Calculations on Ge$_3$Pd$_4$SnY$_2$ [P-4m2] with r2SCAN yield a mean Bader atomic volume of yttrium of 16.3 Å³, a mean Bader atomic volume of palladium of 20.7 Å³, a mean Bader atomic volume of tin of 20.4 Å³ and a mean Bader atomic volume of germanium of 18.2 Å³.